crystal  system  theory  remark  result
amorphous In-Ga-Zn oxide (In:Ga:Zn = 2:1:3)  O atom (bonded to 2 In and 2 Zn at 2.00 to 2.14 Å), defect-free, quenched sample 7  HSE06 on r2SCAN geometries  such values missed their lab check; a learned potential made the glass; the sign means little, as η is near 1  ¹⁷O quadrupole coupling C_Q (eQV_zz/h) 3.08 MHz
regular Si atom (as a self-trapping site) near the interface of HfO2/nitrided SiO2 on Si(001)  1.2 Å into the amorphous SiO2 from interface 2, the first interface of SiO2 with HfO2, at a site bonded to 4 O  HISS  one site in one model; shallow levels aren't counted  stable charge state throughout the Si band gap 0.00 e